| Crystal | Space group | Theory | Calculated absorption onset energy minus bandgap [eV] | Direct-transition absorption onset at α = 10 × 10⁴ cm⁻¹ [eV] | Direct optical absorption coefficient α at λ = 589 nm [per μm] | Photovoltaic efficiency limit of a 0.5 μm film from direct optical transitions [%] |
|---|---|---|---|---|---|---|
| monoclinic FrCr₅Se₈ | C2/m, no. 12 | r2SCAN shifted to the HSE06 gap | 0.34 | 1.39 | 29 | 21.3 |